compound  space group  functional  remark  direction-averaged optical dielectric constant  long-wavelength refractive index n∞ averaged over polarisation directions
Si2GeO6  Cc  DFT-r2SCAN  -  2.535  1.592
CaAlInO4  P21/m  r²SCAN+D4  -  3.475  1.864
rhombohedral Br6 Cs1 In2 Y1  R3  DFT-PBEsol  -  3.906  1.976
tetragonal As2 Mg1  I4_122  DFT-PBEsol  doubtful  11.80  3.434